Calculations on polar orthorhombic (Pca21) Hf0.5Zr0.5O2 with Ge on 6.25% of the cation sites ((111) film at 0% biaxial strain, one quasi-random Hf15Zr15Ge2O64 cell, single domain, axis 1 the long one and 3 along the polarization as counted from fluorite) with DFT-r2SCAN (remark: not checked against measurements) yield an elastic constant C11 of 276 GPa, an elastic constant C22 of 381 GPa, an elastic constant C33 of 385 GPa, an elastic constant C23 of 132 GPa, an elastic constant C13 of 79 GPa and an elastic constant C12 of 109 GPa.
Calculations on dissociation of adsorbed SiBrCl into SiCl* and Br* on Si-terminated t-WSi2(112) (tetragonal) with optB88-vdW//rev-vdW-DF2 (remark: the same calculation in rev-vdW-DF2 missed its lab check) yield an Ea from the adsorbed reactant of 0.19 eV.
Calculations on the oxidative addition (OA) saddle point of the gas-phase reaction RhH(CO)3 + H2 → RhH3(CO)3 (singlet pathway, elementary step 2 of 2) with ωB97X-D3(BJ) yield a bond length d_H–H of the cleaving bond of 1.14 Å, a Mayer bond order of the H-H bond cleaved in the reaction of 0.33, a d(Rh–H) for the bond formed by the reaction of 1.62 Å and a MBO(Rh–H) for the bond formed during the reaction of 0.63.
Calculations on the reactant complex of the gas-phase insertion Si(CH3)3(N(CH3)2) + SiF2 → CH3N(CH3)Si(CH3)2SiF2CH3 (singlet) with PW6B95-D3(BJ)//ωB97X-D3(BJ) (remark: not checked against measurements) yield an enthalpy minus the summed enthalpies of the isolated reactants, all at 298 K of -83.6 kJ mol⁻¹.
With ωB97M(2)//PBE0-D3(BJ), we obtain for the gas-phase reaction SeH(vinyl) → Se + C2H4 (remark: not checked against measurements; the products need a change of spin) a ΔH‡_298K for a single step of 195.4 kJ mol⁻¹.
With RPBE//rev-vdW-DF2, we obtain for the PF(a) → F(a) + P(a) dissociation step on the Al/Rh-terminated RhAl(110) facet (remark: not checked against measurements) a surface reaction energy ΔE, each adsorbate in its own cell of -0.15 eV.
With HSE06 ΔSCF on r²SCAN geometries, we obtain for a Ga atom (neighbours O at 1.76, 1.77 and 1.80 Å; nearest metal Ga at 2.94 Å; 2.39 Å from the defect) at an O vacancy (charge +2; the missing O was bonded to 1 In, 1 Ga and 2 Zn; nearest metals Ga at 2.4 Å, In at 2.5 Å, Zn at 2.5 Å, Zn at 2.8 Å and Ga at 3.2 Å) in amorphous InGaZnO4 of low density (5.53 g/cm³) (remark: not checked against measurements; a learned potential made the glass; without the cell's charged background, about 0.2 eV higher per unit of positive charge) a Ga 2p binding energy relative to the average for gallium in the defect-free film of 1.08 eV.
With HSE06 on r²SCAN+rVV10 geometries, we obtain for the 180° polarization domain wall on the (010) plane of orthorhombic ZrO2 (space group No. 29, Pca2_1) (polar layers offset by ½ cell, tetragonal pattern unchanged, biaxial strain -3% in the plane normal to the polar axis) (remark: not checked against measurements) a calculated band-gap energy (of a single domain, on the supercell's k-mesh) of 5.44 eV, a calculated band-gap energy (with the walls, on the supercell's k-mesh) of 5.38 eV, a VBM position relative to the single-domain VBM of 0.09 eV and a conduction band edge relative to a single domain's of 0.02 eV.
With DFT-r2SCAN, we obtain for a suspended 0.96 nm diameter [110]-oriented nanowire of NbAs (space group I41md, No. 109) (20 atoms per unit cell, composition Nb10As10, T = 300 K, transport along the wire axis) (remark: not checked against measurements; partly reconstructed from the ideal cut) a Sharvin conductance of 3.16 G₀, a ballistic conductance per unit cross-sectional area of 0.338 ×10¹⁵ S/m², a ballistic conductance per unit area relative to bulk of 6.02 and a conductivity normalised by its bulk value at the same constant τ of 5.06.
With RPBE on r²SCAN geometries, we obtain for an extra Si atom in amorphous TiSi (relaxed from the largest voids, mean over sites) (remark: not checked against measurements; a learned potential made the glass) a formation energy with μ_Si = E(bulk Si) of 0.33 eV.
Calculations on a single Cu adatom on the Mg(0001) surface with r²SCAN+rVV10 yield a shortest adatom–Mg bond length at the global-minimum site of 2.53 Å, a Δz from the clean surface's topmost atom, at the most stable binding site of 1.57 Å, an absolute Hirshfeld spin moment of the adatom at its most stable site of 0.00 Bohr magnetons and a ΔE_hcp-fcc of 0.000 eV.
Calculations on 8-layer WS2 with AbA BcB CaC AbA BcB CaC AbA BcB stacking (stacking listed bottom to top, anions in uppercase) with r²SCAN+rVV10 yield an out-of-plane distance between the interfacial atomic planes of layers 1 and 2 from the bottom of 3.132 Å, an out-of-plane distance between the interfacial atomic planes of layers 2 and 3 from the bottom of 3.123 Å, an out-of-plane distance between the interfacial atomic planes of layers 3 and 4 from the bottom of 3.120 Å, an out-of-plane distance between the interfacial atomic planes of layers 4 and 5 from the bottom of 3.120 Å, an out-of-plane distance between the interfacial atomic planes of layers 5 and 6 from the bottom of 3.120 Å and an out-of-plane distance between the interfacial atomic planes of layers 6 and 7 from the bottom of 3.122 Å.
With ωB97M-V/SMD//B3LYP-D4 with 12 explicit outer waters, we obtain for the aqueous equilibrium [MoO3(OH)]⁻ + C6H5NO2 ⇌ [MoO3(C6H4NO2)(H2O)]⁻ (ligand, in any protonation state: picolinate) (remark: not checked against measurements, and ωB97M-V/SMD's mean absolute error on binding constants is 1.8 log units) a logarithmic equilibrium constant log K at 25 °C of 2.4 and a standard-state reaction Gibbs free energy (25 °C) of -14.0 kJ mol⁻¹.
Calculations on the reaction Al* + 3 F* + Hacac(g) → Al vacancy + AlF2(acac)(g) + HF(g) at a top Al atom (originally bonded to 5 F) on 5-coordinate surface site on α-AlF3(01-12) (1.92 nm^2 surface supercell) with ωB97M-V//r²SCAN+rVV10 (remark: r2SCAN+rVV10 missed its lab check on which materials etch) yield a net reaction energy per atom removed of 4.25 eV.
With ωB97M-V//ωB97X-D3(BJ) (ωB97X-V for some structures), we obtain for the gas-phase reaction MoOF4 + B(OH)(OSiH3)2 → Mo(OB(OSiH3)2)(OH)F4 (second reactant: a molecular model of boron's hydroxyl; surface modeled: silica) an Eckart tunneling correction factor for the highest transition state at 100 °C of 3.3, an Eckart tunneling correction factor for the highest transition state at 200 °C of 2, an Eckart tunneling correction factor for the highest transition state at 300 °C of 1.6 and an Eckart tunneling correction factor for the highest transition state at 400 °C of 1.4.
Calculations on gaseous MoSF (name: fluorosulfidomolybdenum) with B2GP-PLYP-D3(BJ)//ωB97X-D3(BJ) (remark: not checked against measurements; a ground state's spin is unsure; spin-contaminated) yield an anion vertical electron detachment energy (VEDE) of 1.99 eV.